{"compound": "cotunnite-type manganese(II) fluoride(001) surface", "system": "6.9 Å film", "method": "r2SCAN+rVV10", "remark": "not the ground state", "maximum spin magnetic moment on a single atom [μB]": 4.412}
{"compound": "trigonal Br₆IrNaRb₂(101̄0) surface", "space_group": "P3̄m1", "system": "6.4 Å film", "method": "hybrid DFT (HSE06)", "VBM depth below vacuum [eV]": 5.82}
{"compound": "Sr2PdCuAs2", "space_group": "P-6m2", "system": "(11-20) surface, 4.2 Å film", "method": "DFT (LDA)", "remark": "doubtful: it includes the strain energy of another functional's geometry", "surface energy [J m⁻²]": 1.16}
{"compound": "monoclinic BaLi₂SSiTe₃", "space_group": "Cm", "method": "PET-OMat-S (machine-learned potential)", "θD from the mean sound velocity [K]": 180.1}
{"compound": "monoclinic Se₅Te(100) surface", "space_group": "C2", "system": "21.1 Å film", "method": "DFT (PBEsol)", "VBM depth below vacuum [eV]": 5.48}
{"compound": "Zr2Ta2Rh", "space_group": "I4/mmm", "method": "MACE-MPA-0 (machine-learned potential)", "C44 [GPa]": 46.35, "Hill-averaged Poisson ratio": 0.365, "longitudinal sound velocity vl (polycrystalline) [km s⁻¹]": 4.441, "shear sound speed (polycrystalline) [km s⁻¹]": 2.045, "θD from the mean sound velocity [K]": 258.0}
{"compound": "triclinic AsN₂O₂Sb", "space_group": "P1", "method": "MACE-MPA-0 (machine-learned potential)", "bulk modulus K [GPa]": 17}
{"compound": "tetragonal SbScSr", "space_group": "I4/mmm", "method": "HSE12s", "electronic density of states near the Fermi level (within about 0.4 eV) [states/eV per atom]": 0.836}
{"compound": "Co3Pd4Ni", "space_group": "P-6m2", "system": "Ag substituting for Pd (site 2 of 2), 25% Ag", "method": "DFT (PBEsol)", "electronic density of states near the Fermi level (within about 0.4 eV) [states/eV per atom]": 1.087, "spin polarization near EF [%]": -65.65, "total magnetic moment per cell [μB]": 7.086, "maximum spin magnetic moment on a single atom [μB]": 1.911}
{"compound": "Hf2N2Se", "space_group": "Immm", "system": "(100) surface, 5.3 Å film", "method": "DFT (r2SCAN)", "work function Φ [eV]": 4.30}
{"compound": "rhombohedral NbO₈Sr₃Ta", "space_group": "R3m", "method": "SevenNet-0 (machine-learned potential)", "highest zone-center phonon frequency of the computed cell [cm⁻¹]": 864.9}
{"compound": "BaCo2Si2", "system": "(101) film, about 11 Å thick (on the ordered crystal's own axes), with Pb for the outermost Si", "method": "DFT (PBEsol)", "⟨dNN⟩ [angstrom]": 2.445, "distance between the outermost atomic planes [angstrom]": 11.46, "separation between a replacement atom and the closest atom in the rest of the thin film [angstrom]": 2.491}
{"compound": "tetragonal PdSc₂Zr", "space_group": "P4/mmm", "method": "r2SCAN+SOC", "electronic density of states near the Fermi level (within about 0.2 eV) [states/eV per atom]": 1.060, "mean carrier speed at the Fermi energy [10⁵ m/s]": 3.042}
{"compound": "cubic IrNiSi", "space_group": "F4̄3m", "method": "DFT (r2SCAN)", "formation energy [eV atom⁻¹]": -0.58}
{"compound": "orthorhombic AlN₂Y(010) surface", "space_group": "Pna2₁", "system": "7.0 Å film", "method": "optB88-vdW", "remark": "doubtful: it includes the strain energy of another functional's geometry", "surface energy [J m⁻²]": 1.65}
{"compound": "K2Ti2O5", "space_group": "C2/m", "system": "S substituting for O (next to 1 Ti), 1 in 20", "method": "r2SCAN+D3(BJ)", "calculated largest eigenvalue gap in the neighborhood of the Fermi level [eV]": 3.278, "calculated energy separation between the highest filled and lowest empty states [eV]": 3.278}